Computed values

r2SCAN meta-GGA gives Zr4TiVN6 (#38) an average volume per atom of 11.1 Å³/atom.
optPBE-vdW predicts that ordered Mg0.5Cd0.25Zn0.25O (#156) has an electron effective mass m* of 0.26 m_e.
r2SCAN meta-GGA gives Ir4CuZnGa2 (#123) an average volume per atom of 13.5 Å³/atom.
DFT (PBEsol) predicts that Au2Cu2SnBi (#63) (remark: doubtful) has an energy relative to the I4mm ordering of 0.898 meV/atom.
RPA@r²SCAN gives AgZnNbO4 (I-4) a ΔH_f of -1.78 eV per atom.
r2SCAN meta-GGA predicts that Cs2ScBr5 (P4/mmm) (on the lattice of Cs2ScCl5) has a theoretical E_g of 2.95 eV.
HSE06 hybrid DFT predicts that K2NiF4-type strontium orthostannate (#139) (P = 1.5 GPa) has an average volume per atom of 14.7 Å³/atom.
rev-vdW-DF2 gives PNO2F6 (#12) a theoretical E_g of 3.25 eV.
r2SCAN meta-GGA gives In5BP6 (#12) a density of states N(E) averaged over approximately E_F ± 0.4 eV of 0.288 states/eV per atom.
DFT (PBEsol) predicts that Cd2ZnS2Te (#156) (under uniaxial strain of +1.5% in the [1-100] direction) has a ΔE vs. the undeformed cell of 0.647 meV/atom and a longitudinal stress in uniaxial tension (+) or compression (−) of 0.682 GPa.
DFT (PBEsol) gives Sr4MgO5 (I4/m) a B_0 of 98 GPa.
r²SCAN+D3(BJ) gives C12H6Se6 (#15) a crystal density of 2.849 g/cc, an average nearest-neighbor distance of 1.360 Å, an angle between the a and c axes of the conventional cell of 93.04 deg, a shortest Se nearest-neighbour distance of 1.855 Å and a longest Se bond length in the first coordination shell of 1.926 Å.
DD-r²SCANH predicts that C24H16S2 (#14) (P = 0.5 GPa) has a theoretical E_g of 3.16 eV.
r2SCAN meta-GGA gives Be2Cd3SSe4 (I-4m2) a G_VRH of 23.37 GPa, a Hill Young's modulus E_H of 62.46 GPa, an elastic stiffness coefficient c11 of 98.51 GPa, an elastic stiffness coefficient c12 of 32.58 GPa and an elastic stiffness coefficient c13 of 53.84 GPa.
PET-OMat-S (machine-learned potential) predicts that Ta2As2P (#8) has a B_0 of 116 GPa.
B3LYP predicts that C2F3N (P21/c) (at 1.5 GPa) has a theoretical E_g of 8.82 eV.